Crystal & Symmetry & Functional & Result \\
\hline
Ca3Fe2Mo2O12 & P1 & r2SCAN+U & hole mass (at 10° from [1−10]) 4.8 m_e; hole mass (at 9° from the normal to the ab plane) 8.7 m_e; hole mass (at 6° from [110]) 17 m_e \\
orthorhombic BrPoSc & Pmmn & r2SCAN+rVV10 & hole mass (along a) 0.15 m_e; hole mass (along b) 0.37 m_e; hole mass (along c) 11 m_e \\